Calculated properties

- double perovskite La₂LiO₆Sb: HSE06 (remark: without LO-TO splitting) maximum zone-center phonon frequency (no LO-TO splitting) 671 cm^-1